Relaxed structures from a DFT study of interstitial O near the interface of amorphous SiO2 on amorphous InGaZnO4

They can include metastable forms and reference structures, such as a clean host or a free molecule. Learned potentials proposed many of the starting structures, and made any amorphous part.

A periodic cell (Ga20In20O151Si35Zn20), relaxed in r2SCAN:
246
Lattice="11 0 0 0 11 0 0 0 26.3236" pbc="T T T"
O 6.879 4.528 0.003
Si 9.319 10.067 0.113
O 4.743 10.274 0.088
O 7.626 9.952 0.179
O 9.761 0.539 0.449
O 6.72 1.875 0.406
O 1.556 7.459 0.518
Zn 8.834 2.134 0.625
O 4.643 3.738 0.581
Zn 0.46 5.771 0.59
Ga 6.281 0.139 0.733
O 2.166 2.494 0.735
O 2.083 10.413 0.809
In 5.41 5.783 0.938
O 9.556 6.006 1.013
O 6.663 7.446 1.152
O 10.006 9.025 1.179
In 8.649 7.557 1.92
Ga 0.929 8.717 1.897
Zn 3.002 3.871 1.984
In 1.891 0.996 2.199
O 9.037 3.225 2.195
O 1.066 4.722 2.2
O 6.069 10.777 2.499
O 4.307 5.398 2.683
Zn 4.626 9.373 2.692
O 2.715 8.452 2.826
Ga 10.685 3.609 2.868
O 10.964 7.472 3.088
O 0.738 10.242 3.139
O 6.007 2.839 3.167
O 0.444 2.01 3.325
O 3.516 10.927 3.309
O 3.142 2.533 3.446
Zn 7.863 2.477 3.496
Zn 3.672 6.99 3.742
O 8.173 8.542 3.687
Ga 5.561 4.506 3.79
O 7.022 5.626 3.916
Zn 0.807 5.901 3.903
Zn 7.404 10.278 3.882
In 5.036 1.2 4.003
Ga 2.256 9.84 4.147
O 8.562 0.813 4.248
O 5.145 8.214 4.243
O 10.36 4.528 4.502
In 10.651 0.598 4.66
In 9.973 8.169 4.799
O 2.425 6.137 4.931
Zn 6.835 7.401 4.876
Ga 2.567 2.214 5.178
O 6.151 10.879 5.282
O 1.77 0.557 5.385
In 8.399 4.94 5.388
O 4.771 4.583 5.452
O 7.297 3.141 5.577
O 2.689 9.006 5.695
O 10.636 9.821 5.766
O 4.275 1.901 5.916
O 8.602 6.958 5.865
Zn 5.018 9.306 5.965
O 0.208 6.984 6.106
O 10.129 1.852 6.312
O 1.869 3.565 6.27
Zn 10.876 3.649 6.318
Ga 3.162 4.979 6.285
In 7.936 1.232 6.367
Ga 1.914 7.526 6.495
Ga 5.632 3.494 6.731
O 6.212 7.926 6.921
In 2.001 10.482 7.241
O 9.461 4.761 7.286
O 3.053 6.399 7.431
O 8.205 10.465 7.417
Ga 10.021 6.61 7.513
O 6.14 1.814 7.615
O 6.6 4.904 7.638
Zn 10.066 9.793 7.632
O 4.251 10.14 7.583
Ga 4.505 0.961 7.662
O 4.008 3.904 7.909
Ga 7.523 8.81 7.857
O 1.573 8.611 8.147
O 2.743 1.266 8.172
Zn 10.373 1.646 8.339
Zn 5.638 6.597 8.332
O 9.221 8.105 8.293
O 8.499 2.211 8.441
Ga 2.405 3.027 8.467
O 0.325 10.979 8.467
Ga 7.969 4.018 8.577
O 0.567 3.23 8.768
O 0.372 6.135 8.791
Ga 6.808 1.478 9.408
In 2.295 6.971 9.376
O 4.361 7.635 9.482
O 6.846 9.11 9.561
O 5.024 0.724 9.706
Ga 10.778 4.651 9.671
In 4.761 9.618 9.752
O 6.631 3.305 9.917
Zn 4.846 4.125 9.852
O 8.943 4.877 9.915
Zn 0.947 9.69 9.991
O 3.134 3.037 10.259
O 6.252 6.07 10.406
O 3.46 5.572 10.579
O 7.685 0.716 10.829
In 8.392 9.653 10.823
O 2.844 10.154 10.768
O 10.337 10.368 10.882
In 3.184 1.15 11.047
O 1.403 8.023 11.043
Ga 7.914 5.848 11.17
Ga 4.771 6.744 11.31
O 0.492 4.949 11.354
O 9.786 2.521 11.496
Zn 2.336 4.279 11.519
O 8.937 7.313 11.578
In 7.75 2.667 11.798
Ga 10.614 0.905 11.887
O 1.305 1.603 12.037
O 4.766 8.54 12.001
In 0.142 6.912 12.257
O 5.749 2.573 12.365
O 7.68 4.661 12.574
Zn 10.447 3.906 12.699
In 2.699 8.932 12.725
O 7.58 9.542 12.732
O 3.642 1.214 13.125
O 4.614 5.75 13.058
O 2.216 6.877 13.345
O 2.49 4.2 13.441
Zn 8.487 7.954 13.446
O 9.997 0.062 13.486
O 10.398 8.395 13.521
Ga 5.746 9.304 13.465
Si 5.162 1.623 13.571
O 5.967 0.206 13.654
Zn 7.955 0.216 13.661
O 10.227 5.616 13.665
O 1.391 10.089 13.833
Si 3.158 5.651 13.868
In 1.921 2.145 14.03
In 6.077 4.309 13.954
O 8.316 2.055 14.085
O 10.879 2.82 14.234
Si 10.847 9.807 14.152
O 6.617 7.918 14.357
O 4.096 9.293 14.479
O 5.221 2.62 14.816
Si 9.593 2.304 15.076
Si 9.693 5.676 15.181
O 8.63 4.434 15.421
O 8.633 6.918 15.354
O 6.258 5.542 15.523
O 3.42 5.667 15.461
Si 6.965 6.942 15.604
O 10.275 9.673 15.692
O 2.167 2.154 16.006
Si 4.079 9.767 16.047
O 10.098 1.16 16.088
O 10.922 5.67 16.191
O 9.172 3.377 16.262
O 5.442 10.612 16.276
O 2.784 10.634 16.435
O 7.963 10.764 16.591
Si 9.59 10.755 16.679
Si 3.606 5.154 16.991
O 6.626 7.596 17.037
Si 2.514 1.087 17.133
O 4.448 3.798 17.082
O 4.161 8.537 17.086
Si 6.546 0.205 17.282
O 6.356 1.809 17.402
O 2.095 4.972 17.585
Si 0.567 5.492 17.656
Si 5.014 2.569 17.939
O 4.445 6.18 17.932
Si 5.217 7.588 17.858
O 3.833 1.466 18.011
O 1.324 0.955 18.215
O 10.069 10.593 18.205
O 0.551 6.98 18.309
O 10.639 4.508 18.541
O 6.418 10.58 18.774
Si 10.988 0.652 19.034
O 10.099 1.993 19.254
O 5.677 8.116 19.329
O 5.402 3.113 19.424
O 2.587 8.078 19.65
Si 10.364 3.497 19.767
Si 1.139 7.352 19.755
Si 5.822 9.63 19.929
O 3.131 3.996 20.408
O 4.298 9.972 20.385
O 0.365 0.012 20.461
O 0.154 8.37 20.539
O 1.317 5.982 20.585
O 0.673 3.441 20.71
Si 4.713 3.847 20.666
O 9.124 4.023 20.695
O 5.263 5.36 20.879
Si 3.317 8.802 20.912
Si 1.781 4.528 21.093
O 6.695 9.762 21.276
Si 0.611 9.703 21.356
O 4.056 7.644 21.787
O 2.164 9.523 21.785
O 4.956 3.001 22.024
Si 5.025 6.391 22.098
Si 8.827 3.923 22.281
O 6.49 6.948 22.442
O 7.534 3.005 22.553
O 1.956 4.672 22.687
O 10.79 9.85 22.717
Si 6.717 10.346 22.804
O 6.042 0.815 22.89
O 8.906 8.025 22.856
Si 6.093 2.414 23.005
O 10.157 3.386 23.023
O 8.555 5.385 22.994
O 8.294 10.584 23.136
Si 7.872 6.852 23.226
O 4.397 5.539 23.357
Si 9.417 9.468 23.424
Si 2.939 5.03 23.902
O 6.046 9.347 23.862
O 5.761 2.875 24.526
Si 10.571 3.409 24.593
O 2.368 6.319 24.722
O 0.743 2.325 24.835
O 2.977 3.671 24.8
O 7.599 6.89 24.837
O 9.702 9.409 25.005
O 2.997 0.899 25.139
O 2.838 9.06 25.083
O 10.906 4.904 25.182
O 9.138 3.143 25.349
Si 2.253 2.346 25.441
In 6.196 8.423 25.648
In 8.711 5.239 25.657
Si 2.758 7.547 25.709
Si 3.149 10.449 25.907
Si 5.943 3.194 26.1
O 4.312 7.255 26.193

A periodic cell (Ga20In20O151Si35Zn20), relaxed in r2SCAN:
246
Lattice="11 0 0 0 11 0 0 0 26.3236" pbc="T T T"
O 6.894 4.552 -0.001
Si 9.327 10.084 0.127
O 4.747 10.287 0.092
O 7.634 9.971 0.176
O 6.729 1.892 0.389
O 9.77 0.553 0.477
O 1.549 7.47 0.523
Zn 8.843 2.155 0.608
O 4.66 3.753 0.574
Zn 0.462 5.773 0.591
Ga 6.288 0.159 0.728
O 2.166 2.503 0.736
O 2.09 10.429 0.811
In 5.418 5.798 0.942
O 9.558 6.013 1.006
O 6.665 7.464 1.155
O 10.001 9.033 1.194
In 8.651 7.556 1.927
Ga 0.914 8.716 1.909
Zn 3.008 3.873 1.981
In 1.888 1.002 2.201
O 9.041 3.226 2.195
O 1.064 4.726 2.204
O 6.069 10.786 2.491
O 4.307 5.398 2.684
Zn 4.615 9.379 2.671
O 2.691 8.451 2.829
Ga 10.682 3.612 2.876
O 10.945 7.471 3.102
O 0.732 10.25 3.139
O 6.008 2.84 3.165
O 0.453 2.021 3.345
O 3.512 10.92 3.312
O 3.149 2.528 3.442
Zn 7.865 2.477 3.494
Zn 3.652 6.988 3.736
O 8.162 8.524 3.704
Ga 5.556 4.502 3.795
O 7.018 5.625 3.931
Zn 0.8 5.901 3.901
Zn 7.398 10.268 3.873
In 5.037 1.196 3.996
O 8.559 0.803 4.238
O 5.126 8.215 4.214
Ga 2.247 9.839 4.152
O 10.344 4.539 4.506
In 10.647 0.59 4.658
In 9.96 8.157 4.823
O 2.413 6.134 4.936
Zn 6.809 7.394 4.869
Ga 2.568 2.203 5.172
O 6.14 10.864 5.27
O 1.772 0.546 5.384
In 8.381 4.945 5.416
O 4.763 4.574 5.454
O 7.292 3.131 5.575
O 2.669 8.989 5.699
O 10.643 9.812 5.771
O 4.278 1.893 5.915
O 8.59 6.969 5.919
Zn 4.993 9.294 5.939
O 0.191 6.979 6.141
O 10.118 1.851 6.3
O 1.866 3.55 6.264
Zn 10.873 3.648 6.307
Ga 3.151 4.966 6.282
In 7.928 1.218 6.352
Ga 1.901 7.512 6.515
Ga 5.619 3.468 6.73
O 6.175 7.885 6.877
In 2.002 10.468 7.241
O 9.456 4.744 7.293
O 3.012 6.364 7.449
O 8.196 10.424 7.36
O 6.149 1.78 7.611
O 6.604 4.883 7.624
Ga 10.011 6.601 7.551
Zn 10.058 9.801 7.635
O 4.245 10.115 7.569
Ga 4.516 0.932 7.66
Ga 7.506 8.771 7.778
O 4.009 3.883 7.912
O 2.757 1.247 8.177
O 1.578 8.597 8.178
Zn 10.383 1.646 8.323
Zn 5.634 6.566 8.339
O 9.204 8.11 8.346
O 8.498 2.162 8.446
O 0.332 10.981 8.444
Ga 2.405 3.007 8.464
Ga 7.966 3.979 8.558
O 0.57 3.227 8.758
O 0.346 6.119 8.83
Ga 6.83 1.393 9.413
In 2.28 6.932 9.406
O 4.348 7.583 9.481
O 6.823 9.054 9.481
O 5.046 0.669 9.694
Ga 10.766 4.617 9.698
In 4.754 9.566 9.735
O 6.619 3.254 9.87
Zn 4.829 4.062 9.867
O 8.924 4.854 9.902
Zn 0.968 9.635 9.976
O 3.12 3.003 10.261
O 6.258 6.055 10.415
O 3.45 5.522 10.597
In 8.462 9.385 10.695
O 2.851 10.111 10.748
O 10.321 10.293 10.791
O 7.72 0.628 10.86
In 3.176 1.108 11.028
O 1.39 7.98 11.088
Ga 7.919 5.83 11.167
Ga 4.759 6.676 11.334
O 9.779 2.534 11.36
O 0.488 4.929 11.38
Zn 2.334 4.227 11.55
O 9.007 7.253 11.583
In 7.719 2.7 11.702
Ga 10.559 0.884 11.75
O 1.262 1.56 11.966
O 4.708 8.446 12.031
O 5.694 2.525 12.285
In 0.166 6.862 12.358
O 7.479 9.319 12.542
O 7.671 4.646 12.559
Zn 10.419 3.874 12.663
In 2.677 8.901 12.736
Zn 7.851 0.116 13.064
O 3.596 1.198 13.107
O 4.614 5.673 13.082
O 9.94 0.028 13.335
O 2.211 6.828 13.373
O 5.895 0.099 13.496
Si 5.149 1.56 13.498
O 2.453 4.155 13.477
Zn 8.49 7.926 13.48
Ga 5.708 9.204 13.475
O 10.389 8.378 13.611
O 8.168 1.871 13.718
O 10.213 5.527 13.758
O 1.364 10.126 13.778
Si 3.156 5.596 13.89
In 1.831 2.051 13.981
In 6.117 4.239 13.996
Si 10.814 9.863 14.104
O 10.746 2.701 14.152
O 6.672 7.922 14.443
O 4.06 9.23 14.508
Si 9.31 2.301 14.79
O 5.285 2.514 14.776
O 8.415 3.646 15.195
Si 9.837 5.699 15.316
O 8.684 6.862 15.42
O 6.364 5.487 15.547
O 3.451 5.67 15.477
Si 7.027 6.906 15.666
O 10.302 9.941 15.657
O 2.132 2.103 15.946
O 9.62 1.428 16.095
O 9.259 4.377 16.13
Si 4.055 9.746 16.065
O 0.149 5.973 16.191
O 5.382 10.653 16.249
O 2.75 10.597 16.472
O 7.879 10.639 16.644
Si 9.47 10.915 16.644
O 4.477 3.799 17.033
Si 3.651 5.167 17.006
Si 2.505 1.084 17.11
O 6.667 7.552 17.099
O 4.205 8.537 17.121
Si 6.493 0.193 17.279
O 6.363 1.806 17.406
O 2.157 5.009 17.64
Si 0.665 5.623 17.68
Si 5.022 2.579 17.921
Si 5.255 7.59 17.905
O 3.828 1.489 17.974
O 4.497 6.173 17.96
O 10.029 10.767 18.145
O 1.324 1.026 18.208
O 0.647 7.082 18.378
O 10.676 4.634 18.508
O 6.336 10.605 18.784
Si 10.974 0.756 19.013
O 10.114 2.116 19.232
O 5.39 3.163 19.4
O 5.68 8.137 19.38
Si 10.384 3.62 19.736
O 2.635 8.156 19.736
Si 1.189 7.433 19.836
Si 5.833 9.655 19.971
O 0.336 0.082 20.434
O 3.138 4.042 20.409
O 4.34 10.023 20.496
O 0.179 8.443 20.592
O 0.679 3.534 20.692
Si 4.72 3.9 20.654
O 9.147 4.137 20.679
O 1.358 6.063 20.665
O 5.249 5.42 20.887
Si 3.335 8.878 21.011
Si 1.803 4.584 21.112
O 6.755 9.796 21.287
Si 0.612 9.806 21.371
O 2.163 9.637 21.827
O 4.051 7.699 21.882
O 4.979 3.048 22.005
Si 5.029 6.433 22.128
Si 8.848 3.985 22.262
O 7.555 3.06 22.519
O 6.504 6.984 22.451
O 1.981 4.671 22.709
O 10.779 9.958 22.724
Si 6.728 10.387 22.816
O 6.059 0.861 22.868
O 8.921 8.081 22.864
Si 6.118 2.461 22.982
O 10.171 3.427 23.005
O 8.577 5.434 23.008
Si 7.89 6.903 23.232
O 8.291 10.633 23.197
O 4.42 5.558 23.382
Si 9.428 9.523 23.445
Si 2.962 5.041 23.921
O 6.033 9.394 23.866
O 5.791 2.916 24.507
Si 10.581 3.432 24.577
O 2.381 6.327 24.738
O 0.753 2.347 24.822
O 2.998 3.681 24.815
O 7.614 6.935 24.842
O 9.735 9.435 25.021
O 3.002 0.911 25.137
O 2.839 9.071 25.088
O 10.915 4.923 25.176
O 9.148 3.16 25.331
Si 2.259 2.358 25.441
In 8.72 5.262 25.638
In 6.197 8.448 25.648
Si 2.759 7.561 25.722
Si 3.152 10.462 25.908
Si 5.959 3.218 26.086
O 4.313 7.277 26.212

A periodic cell (Ga20In20O151Si35Zn20), relaxed in r2SCAN:
246
Lattice="11 0 0 0 11 0 0 0 26.3236" pbc="T T T"
Si 9.315 10.072 0.115
O 4.747 10.277 0.093
O 7.623 9.957 0.188
O 9.759 0.545 0.449
O 6.727 1.88 0.401
O 1.561 7.462 0.516
Zn 8.841 2.144 0.636
O 4.65 3.734 0.573
Zn 0.457 5.778 0.597
Ga 6.284 0.149 0.741
O 2.171 2.492 0.745
O 2.087 10.411 0.817
In 5.417 5.781 0.92
O 9.551 6.021 0.998
O 6.65 7.456 1.162
O 10.01 9.032 1.178
In 8.641 7.567 1.912
Ga 0.941 8.729 1.895
Zn 3.012 3.88 1.985
In 1.903 0.998 2.21
O 9.059 3.241 2.201
O 1.079 4.734 2.201
O 6.074 10.793 2.507
O 4.323 5.407 2.674
Zn 4.639 9.384 2.707
O 2.733 8.462 2.829
Ga 10.706 3.619 2.877
O 10.979 7.481 3.08
O 0.749 10.25 3.149
O 6.023 2.853 3.167
O 0.466 2.023 3.339
O 3.523 10.938 3.327
O 3.157 2.547 3.452
Zn 7.878 2.501 3.503
Zn 3.69 6.997 3.739
O 8.179 8.569 3.673
Ga 5.589 4.528 3.778
O 7.051 5.649 3.896
Zn 0.822 5.92 3.911
Zn 7.425 10.309 3.886
In 5.047 1.219 4.011
Ga 2.264 9.842 4.155
O 8.578 0.843 4.259
O 5.158 8.226 4.26
O 10.392 4.538 4.514
In 10.665 0.629 4.684
In 9.982 8.197 4.78
O 2.446 6.144 4.928
Zn 6.857 7.423 4.873
Ga 2.575 2.231 5.179
O 6.174 10.907 5.289
O 1.776 0.58 5.412
O 4.806 4.614 5.44
In 8.434 4.966 5.372
O 7.324 3.182 5.573
O 2.682 9.02 5.708
O 8.613 6.981 5.847
O 10.595 9.85 5.764
O 4.277 1.911 5.92
Zn 5.05 9.328 5.968
O 0.213 7.004 6.083
O 10.133 1.891 6.328
O 1.9 3.58 6.298
Ga 3.197 5.015 6.282
In 7.959 1.273 6.379
Zn 10.896 3.683 6.36
Ga 1.907 7.545 6.513
Ga 5.678 3.551 6.731
O 6.248 7.98 6.945
O 9.464 4.8 7.295
In 2.045 10.508 7.265
O 3.029 6.415 7.447
Ga 10.029 6.648 7.5
O 8.208 10.538 7.484
Ga 4.557 0.995 7.645
O 6.176 1.88 7.612
Zn 10.078 9.849 7.642
O 4.267 10.178 7.562
O 6.627 4.954 7.656
O 4.048 3.953 7.87
Ga 7.552 8.865 7.894
O 2.796 1.304 8.247
O 1.561 8.635 8.154
Zn 5.689 6.644 8.35
O 9.245 8.146 8.277
O 0.359 0.033 8.439
Zn 10.395 1.691 8.37
Ga 2.425 3.097 8.414
O 8.524 2.26 8.483
Ga 7.995 4.074 8.602
O 0.586 3.296 8.751
O 0.38 6.178 8.769
Ga 6.857 1.52 9.433
In 2.285 7.012 9.408
O 4.374 7.663 9.46
O 6.888 9.129 9.609
O 5.092 0.731 9.659
Ga 10.796 4.714 9.684
In 4.807 9.631 9.736
Zn 4.875 4.186 9.799
O 6.65 3.353 9.931
O 8.958 4.938 9.95
Zn 0.915 9.662 9.964
O 3.195 3.111 10.203
O 6.292 6.158 10.415
O 3.492 5.625 10.568
O 2.843 10.093 10.614
In 3.116 1.123 10.743
O 10.333 10.403 10.814
O 7.696 0.771 10.902
In 8.396 9.704 10.912
O 1.349 8.028 11.103
Ga 7.936 5.914 11.22
O 0.557 5.051 11.337
Ga 4.784 6.809 11.289
O 9.858 2.578 11.423
Zn 2.375 4.304 11.474
O 8.984 7.343 11.7
Ga 10.688 0.948 11.832
O 1.388 1.605 11.81
In 7.853 2.774 11.788
O 4.757 8.585 12.011
O 5.87 2.525 12.398
In 0.117 6.944 12.423
Zn 10.699 3.857 12.642
O 7.569 4.721 12.578
In 2.674 9.018 12.667
O 3.744 0.927 12.793
O 7.539 9.515 12.803
O 4.554 5.837 13.056
O 9.9 0.07 13.331
Si 5.133 1.498 13.429
O 2.487 4.259 13.402
O 2.155 6.947 13.421
Ga 5.731 9.258 13.534
Zn 7.959 0.284 13.632
Zn 8.476 7.96 13.575
O 10.182 5.438 13.687
O 1.344 10.197 13.735
O 6.006 0.191 13.814
O 0.302 2.428 13.808
In 5.855 4.26 13.794
O 10.377 8.438 13.772
Si 3.106 5.714 13.881
In 2.376 2.118 13.971
O 8.267 2.193 14.058
Si 10.812 9.96 14.146
O 6.56 7.811 14.399
O 4.669 2.575 14.549
O 4.026 9.269 14.476
O 10.78 3.062 15.005
Si 9.643 5.455 15.224
Si 9.192 2.668 15.298
O 8.565 6.699 15.333
O 6.252 5.31 15.448
O 3.399 5.647 15.473
Si 6.911 6.739 15.575
O 10.322 10.219 15.692
O 8.782 4.169 15.751
O 2.147 1.929 15.944
Si 3.968 9.626 16.075
O 10.902 5.715 16.183
O 5.288 10.51 16.338
O 9.296 1.592 16.483
O 2.666 10.428 16.572
O 7.803 10.578 16.574
Si 9.369 10.992 16.738
O 4.342 3.687 17.022
Si 3.545 5.077 16.991
O 6.585 7.342 17.037
O 4.126 8.33 17.014
Si 2.429 0.947 17.145
Si 6.426 0.118 17.275
O 6.235 1.734 17.312
O 2.034 4.912 17.576
Si 0.518 5.471 17.641
Si 4.905 2.481 17.917
Si 5.186 7.444 17.854
O 3.738 1.367 18.039
O 4.406 6.039 17.985
O 1.19 0.953 18.183
O 9.887 10.698 18.233
O 0.52 6.943 18.324
O 10.573 4.469 18.503
O 6.356 10.578 18.8
Si 10.893 0.665 19.067
O 5.647 8.077 19.285
O 10.033 2.006 19.367
O 5.336 3.064 19.376
O 2.557 8.056 19.638
Si 10.331 3.524 19.793
Si 1.109 7.332 19.758
Si 5.788 9.578 19.923
O 3.12 4.001 20.417
O 4.272 9.924 20.391
O 0.119 8.35 20.535
O 0.335 10.979 20.452
Si 4.702 3.817 20.642
O 1.3 5.982 20.614
O 0.66 3.458 20.703
O 9.117 4.096 20.729
O 5.284 5.318 20.863
Si 3.289 8.758 20.91
Si 1.771 4.529 21.105
O 6.669 9.701 21.267
Si 0.586 9.677 21.354
O 4.039 7.59 21.762
O 2.138 9.48 21.784
O 4.96 2.968 21.994
Si 5.023 6.349 22.081
Si 8.818 3.928 22.309
O 6.482 6.919 22.434
O 7.534 2.99 22.55
O 1.941 4.653 22.701
O 10.779 9.83 22.721
Si 6.702 10.316 22.784
O 6.037 0.791 22.859
O 8.896 8.003 22.864
Si 6.09 2.389 22.988
O 10.156 3.383 23.032
O 8.533 5.368 23.068
O 8.279 10.56 23.109
Si 7.849 6.848 23.247
O 4.394 5.502 23.341
Si 9.402 9.453 23.423
Si 2.935 5.02 23.904
O 6.032 9.332 23.856
O 5.751 2.846 24.511
Si 10.576 3.407 24.602
O 2.376 6.322 24.711
O 0.745 2.319 24.843
O 2.976 3.669 24.812
O 7.573 6.908 24.853
O 9.683 9.412 25.004
O 2.999 0.898 25.147
O 2.841 9.063 25.084
O 10.917 4.901 25.186
O 9.143 3.144 25.356
Si 2.254 2.343 25.451
In 8.714 5.245 25.642
Si 2.76 7.547 25.705
In 6.182 8.437 25.658
Si 3.151 10.448 25.913
Si 5.943 3.189 26.081
O 4.313 7.253 26.186
O 6.876 4.529 26.29

A periodic cell (Ga20In20O151Si35Zn20, charge +1, net moment 1 μB), relaxed in r2SCAN:
246
Lattice="11 0 0 0 11 0 0 0 26.3236" pbc="T T T"
O 6.886 4.562 0.006
Si 9.306 10.098 0.135
O 4.749 10.312 0.071
O 7.617 9.99 0.211
O 9.766 0.571 0.446
O 6.725 1.911 0.403
O 1.552 7.497 0.518
Zn 8.845 2.172 0.602
O 4.645 3.77 0.567
Zn 0.46 5.802 0.588
Ga 6.273 0.182 0.74
O 2.166 2.527 0.731
O 2.098 10.447 0.814
In 5.408 5.816 0.928
O 9.557 6.041 1.006
O 6.655 7.481 1.157
O 9.999 9.061 1.203
In 8.64 7.58 1.922
Ga 0.922 8.742 1.903
Zn 3.013 3.898 1.978
In 1.906 1.024 2.198
O 9.064 3.248 2.185
O 1.077 4.753 2.197
O 6.057 10.808 2.505
O 4.321 5.421 2.684
Zn 4.622 9.397 2.696
O 2.72 8.474 2.829
Ga 10.706 3.632 2.866
O 10.969 7.498 3.095
O 0.741 10.266 3.149
O 6.021 2.861 3.171
O 0.477 2.043 3.346
O 3.517 10.951 3.334
O 3.163 2.558 3.446
Zn 7.877 2.502 3.472
Zn 3.676 7.009 3.739
O 8.166 8.555 3.696
Ga 5.577 4.53 3.788
O 7.039 5.648 3.922
Zn 0.818 5.93 3.897
Zn 7.418 10.303 3.86
In 5.048 1.224 4.011
O 8.568 0.842 4.231
Ga 2.258 9.854 4.15
O 5.146 8.238 4.252
O 10.381 4.549 4.507
In 10.654 0.624 4.655
In 9.973 8.196 4.801
O 2.435 6.149 4.933
Zn 6.843 7.415 4.879
Ga 2.565 2.223 5.164
O 6.186 10.908 5.289
O 1.758 0.577 5.411
In 8.422 4.951 5.387
O 4.793 4.596 5.456
O 7.31 3.167 5.587
O 2.652 9.024 5.707
O 10.534 9.872 5.785
O 4.263 1.895 5.926
O 8.617 6.966 5.88
Zn 5.048 9.327 5.951
O 0.21 7.019 6.108
In 7.936 1.237 6.347
O 10.121 1.884 6.302
O 1.893 3.567 6.29
Zn 10.892 3.675 6.318
Ga 3.179 4.993 6.274
Ga 1.915 7.533 6.507
Ga 5.664 3.518 6.737
O 6.226 7.945 6.924
O 9.472 4.777 7.307
In 2.018 10.501 7.254
O 3.038 6.395 7.439
Ga 10.01 6.643 7.502
O 8.14 10.538 7.55
Ga 4.545 0.966 7.646
O 6.165 1.841 7.611
O 4.261 10.148 7.555
O 6.614 4.913 7.681
Zn 10.027 9.869 7.665
O 4.039 3.921 7.907
Ga 7.528 8.823 7.877
O 1.603 8.628 8.184
O 2.793 1.265 8.269
Zn 10.403 1.685 8.313
Zn 5.657 6.591 8.325
O 9.23 8.144 8.295
Ga 2.432 3.057 8.441
O 0.346 0.015 8.462
O 8.527 2.215 8.462
Ga 7.989 4.018 8.604
O 0.596 3.263 8.749
O 0.362 6.183 8.79
Ga 6.895 1.419 9.39
In 2.299 6.96 9.391
O 4.382 7.595 9.476
Ga 10.786 4.683 9.641
O 6.843 9.007 9.6
O 5.098 0.671 9.672
In 4.78 9.577 9.695
Zn 4.892 4.116 9.834
O 6.658 3.253 9.933
O 8.953 4.886 9.946
Zn 0.941 9.616 9.944
O 3.18 3.053 10.253
O 6.254 6.011 10.456
O 3.452 5.575 10.588
O 2.874 10.075 10.703
In 3.161 1.091 10.812
O 10.3 10.248 10.798
O 7.715 0.652 10.874
In 8.364 9.537 10.882
O 1.397 7.997 11.099
Ga 7.915 5.806 11.234
O 0.538 4.948 11.317
Ga 4.769 6.706 11.317
O 9.765 2.503 11.415
Zn 2.372 4.269 11.516
Ga 10.526 0.843 11.706
O 8.956 7.266 11.67
O 1.252 1.501 11.787
In 7.736 2.653 11.79
O 4.75 8.459 12.046
In 0.15 6.88 12.328
O 5.731 2.495 12.392
Zn 10.55 3.821 12.593
O 7.626 4.614 12.619
In 2.688 8.923 12.695
O 7.578 9.437 12.825
O 3.59 1.066 12.967
O 4.552 5.657 13.081
O 9.934 0.043 13.344
O 2.185 6.83 13.391
Si 5.077 1.496 13.522
O 2.433 4.109 13.464
Ga 5.765 9.155 13.501
O 5.912 0.102 13.642
Zn 7.904 0.205 13.608
O 10.289 5.464 13.643
Zn 8.529 7.868 13.556
O 10.438 8.388 13.665
In 1.867 1.94 13.758
O 1.386 10.208 13.769
In 5.933 4.173 13.899
Si 3.101 5.579 13.896
O 8.242 2.071 14.018
O 10.911 2.619 14.117
Si 10.835 9.893 14.106
O 6.622 7.697 14.378
O 4.084 9.189 14.503
O 4.967 2.483 14.776
Si 9.505 2.506 14.958
Si 9.791 5.435 15.178
O 8.652 6.605 15.349
O 9.168 3.989 15.526
O 6.359 5.238 15.55
O 3.412 5.616 15.488
Si 7.002 6.678 15.595
O 10.35 10.02 15.671
O 2.042 1.831 16.014
O 0.033 5.742 16.149
Si 4.106 9.631 16.063
O 9.788 1.526 16.213
O 5.375 10.596 16.284
O 1.454 2.935 16.504
O 2.77 10.461 16.506
O 7.891 10.796 16.471
Si 9.499 10.991 16.638
Si 3.584 5.155 17.033
O 6.704 7.381 17.02
O 4.242 3.69 17.09
O 4.262 8.419 17.098
Si 6.51 0.203 17.242
Si 2.518 0.795 17.351
O 6.28 1.805 17.37
O 2.099 5.141 17.694
Si 0.544 5.593 17.662
Si 5.332 7.477 17.875
Si 4.957 2.548 17.955
O 4.549 6.073 17.958
O 3.805 1.383 18.073
O 9.911 10.73 18.174
O 1.274 0.788 18.317
O 0.44 7.061 18.339
O 10.604 4.55 18.477
O 6.461 10.566 18.729
Si 10.855 0.664 19.099
O 10.091 2.072 19.241
O 5.793 8.083 19.31
O 5.364 3.128 19.407
O 2.543 8.116 19.604
Si 10.356 3.58 19.748
Si 1.096 7.395 19.765
Si 5.87 9.612 19.892
O 4.321 9.952 20.257
O 3.131 4.03 20.42
O 0.166 0.024 20.53
O 1.309 6.019 20.569
O 0.138 8.398 20.59
O 0.675 3.494 20.666
Si 4.712 3.881 20.672
O 9.129 4.106 20.683
Si 3.309 8.84 20.845
O 5.272 5.39 20.86
Si 1.776 4.573 21.091
O 6.695 9.792 21.257
Si 0.59 9.733 21.4
O 4.042 7.682 21.724
O 2.182 9.636 21.692
O 4.973 3.024 22.013
Si 5.014 6.433 22.073
Si 8.831 3.977 22.273
O 6.473 6.993 22.43
O 7.549 3.038 22.522
O 1.929 4.714 22.685
O 10.856 9.819 22.811
Si 6.755 10.38 22.788
O 6.075 0.846 22.876
O 8.901 8.052 22.855
Si 6.116 2.446 22.997
O 10.168 3.443 23.003
O 8.534 5.425 22.994
O 8.343 10.616 23.081
Si 7.852 6.893 23.226
O 4.37 5.582 23.321
Si 9.427 9.481 23.444
Si 2.924 5.07 23.895
O 6.103 9.383 23.855
O 5.784 2.915 24.514
Si 10.573 3.452 24.579
O 2.364 6.359 24.719
O 0.743 2.366 24.824
O 2.976 3.709 24.788
O 7.576 6.922 24.835
O 9.653 9.416 25.03
O 2.994 0.935 25.131
O 2.835 9.098 25.078
O 10.906 4.944 25.175
O 9.135 3.181 25.324
Si 2.252 2.383 25.435
In 8.71 5.279 25.648
Si 2.755 7.586 25.709
In 6.196 8.468 25.655
Si 3.151 10.486 25.901
Si 5.951 3.23 26.093
O 4.31 7.293 26.189
